{"compound": "amorphous Al2O3 surface with an F coverage of 7.2 nm⁻²", "system": "ligand transfer F* + Sn(acac)2 → acac* + SnF(acac), which hands acac to a top Al atom (originally bonded to 2 O and 2 F), 1.11 nm² slab cell", "method": "r2SCAN+rVV10", "remark": "one patch of a glass that a learned potential made; the surface is metastable, as it has a lower form", "O-Al distance of the newly formed bond in the product [Å]": 1.83}